Formula & Case & Functional & Remark & Work function shift relative to the uncoated surface [eV] \\
\hline
pristine Cu(111) & ordered monolayer of the amine C4H11N (R-NH2 → RNH2*, R = butyl), 5.21 × 10¹⁴ molecules/cm², 2 per cell & optB88-vdW on rev-vdW-DF2 geometries & this kind of calculation missed its lab check; such changes were mostly too negative; noisy by about 0.05 eV; not every molecule is bonded to the surface & -2.04 \\